Compound; Symmetry; Functional; Theoretical density [g/cm³]; Nearest-neighbor distance averaged over all atoms [Å]; a [Å]; Mean interatomic distance between cadmium and its 4 nearest neighbouring atoms [Å]; Mean interatomic distance between zinc and its 4 nearest neighbouring atoms [Å]
ordered Zn0.25Cd0.75Te; P-43m, No. 215; LDA; 6.052; 2.674; 6.304; 2.770; 2.616